DFT results

r2SCAN predicts that O4 W1 Zr1 (P2/c) has a net spin moment of 0.00 Bohr magnetons per atom.
r2SCAN+U gives Ga1 O12 Ru1 Sr4 Ti2 (C2/m) a net spin moment of 0.00 Bohr magnetons per atom.